Calculated properties

Formula  System  Functional  Remark  Switching energy barrier [meV per 4-atom cell]
an SnS-type monolayer of Si2STe (Si and S above, Si and Te below)  uniform polarization reversal at fixed lattice  HSE06 on r2SCAN+rVV10 geometries  not checked against measurements; not at this method's own saddle  611.70